Calculated properties

PNO [P3₂], C substituting for N (C(N)), 11.1% C-doped; PBEsol+D3(BJ); total magnetic moment per cell: 1 Bohr magnetons; largest local spin magnetic moment μ_spin: 0.691 Bohr magnetons
K₂RbI₃ [P3̄m1], neutral vacant Rb site (Va(Rb)), supercell of 24 atoms; r²SCAN+D3(BJ)-ATM; total magnetic moment per cell: 0.916 Bohr magnetons; largest local spin magnetic moment μ_spin: 0.115 Bohr magnetons
silica [Ibam], Ir substituting for Si (Ir(Si)) (site 1 of 2), 16.7% Ir-doped; WC; total magnetic moment per cell: 1 Bohr magnetons; largest local spin magnetic moment μ_spin: 0.388 Bohr magnetons
epsilon-InSe [P-6m2], Mo substituting for In (site 2 of 2), 1 in 16; TASK (remark: doubtful: a missing or small moment may come from starting with too little spin, or none); total magnetic moment per cell: 1 Bohr magnetons; largest local spin magnetic moment μ_spin: 1.026 Bohr magnetons
MnI₄ [P1̄], vanadium substituting for Mn, site fraction 1/6; LDA (remark: doubtful: the moment doesn't fit the electron count, so bands are partly filled on this k-mesh); total magnetic moment per cell: 16.25 Bohr magnetons; largest local spin magnetic moment μ_spin: 3.206 Bohr magnetons
monoclinic Gd2O3 [C2/m], Sc substituting for Gd (site 1 of 3), 16.7% Sc; r²SCAN+SOC (remark: doubtful); total magnetic moment per cell: 34.88 Bohr magnetons; largest local spin magnetic moment μ_spin: 6.730 Bohr magnetons; maximum on-site orbital magnetic moment (absolute value): 0.005 Bohr magnetons
Sr2SnO4 [P42/ncm], Bi substituting for Sn, 1 in 4; PBEsol+U (remark: doubtful); total magnetic moment per cell: 0.295 Bohr magnetons; largest local spin magnetic moment μ_spin: 0.051 Bohr magnetons
Mo2Se3Te [Imm2], Bi substituting for Mo (site 2 of 3), 25% Bi; rev-vdW-DF2 (remark: doubtful); total magnetic moment per cell: 0.315 Bohr magnetons; largest local spin magnetic moment μ_spin: 0.186 Bohr magnetons